First-principles data

Compound, Symmetry, Case, Theory, Remark, Result
Zr6Co2N, P21/c, -, DFT (r2SCAN), -, net magnetic moment 0.00 μB/atom
Ba1 La2 O5 Pd1, "P4/mbm, no. 127", -, DFT (r2SCAN), -, shear modulus 52 GPa; Young's modulus 137 GPa
Ba3 La1 O4, "C2/m, no. 12", (11-1) face, DFT (r2SCAN), -, surface energy 0.44 J/m2
Sc2 Si1, "Pnma, no. 62", -, "r2SCAN, for the best-conducting or the mean polarisation", above a zero of ε1 at 0.58 eV that is too damped to count, energy of the lowest plasmon for the best-conducting or the mean polarisation 15.10 eV
Fe4 Sc1 Si2, "Pnnm, no. 58", (121) face, DFT (r2SCAN), -, surface energy 2.16 J/m2
Nb8RhSi2Sb4, I-42m, -, DFT (r2SCAN), -, bulk modulus 168 GPa
Hf3ZrBN3, R3m, spin-orbit: if heavy, "the Boltzmann equation for a metal (r2SCAN, scaled by Ziman's formula, with PBEsol's spin-orbit correction)", -, "phonon-limited resistivity at 77 K by Ziman's formula in r2SCAN, with any correction for spin-orbit coupling 3.88 μΩ cm"
Hf1 Se3 Sn1, "Pnma, no. 62", -, r2SCAN+rVV10, -, net magnetic moment 0.00 μB/atom
Bi2TiO5, Cmc21, -, "G0W0@r2SCAN, with spin-orbit coupling where it matters, averaged at 300 K, over all directions", -, mean hole mass by G0W0 1.98 mₑ
Sb1 Sc3 Se2, "C2/c, no. 15", -, DFT (r2SCAN), -, mean ε2 of the transitions between bands from 800 to 2500 nm 6.0; mean absorption of a small sphere in water from 700 to 1350 nm 17.7 μm² per μm³; mean absorption of a small sphere in water from 400 to 700 nm 15.4 μm² per μm³
Ga8O5(BO4)(BO3)3, Cm, -, r2SCANh, -, formation energy -2.25 eV/atom
Dy2 Hf1 S5, "Pnma, no. 62", -, hybrid DFT (HSE06), 4f levels left out, computed band gap 2.00 eV
orthorhombic PdGe, -, (001) face, DFT (r2SCAN), -, surface energy 1.15 J/m2
double perovskite NaLa2TaO6, -, -, fully quasi-harmonic phonons in HSE06 (with r2SCAN's k-mesh correction), -, mean linear thermal expansion at 300 K in the full quasi-harmonic approximation by HSE06 12.5 10⁻⁶/K
Ga1 O3 Pr1, "R-3c, no. 167", -, DFT (r2SCAN), -, electronic permittivity by r2SCAN 4.56
Ge1 Se2 Sr1, "P21/c, no. 14", -, r2SCAN+rVV10, -, volume 27.5 Å³/atom